At the HSE06 with spin-orbit coupling where it matters, over all directions level, ordered Mg0.5Hg0.5Te (I-42d) shows a CBM effective mass of 0.13 m_0.
At the HSE06 with spin-orbit coupling where it matters, over all directions level, In3GaN4 (Pmn21) (carriers: electrons) shows a CBM effective mass of 0.11 m_0.
At the HSE06 with spin-orbit coupling where it matters level, PbGe7O16 (Cmmm) (carriers: electrons) shows a CBM effective mass of 0.27 m_0.